DFT results

r2SCAN+rVV10, from the optical spectrum gives LiAcSb2Se [Cm, #8] (wavelength: 1064, thickness: 10) an intraband plasma energy ħω_p of 3.40 eV. r2SCAN, from the optical spectrum predicts that Ca2Hg [Pnma, #62] has an intraband plasma energy ħω_p of 2.91 eV.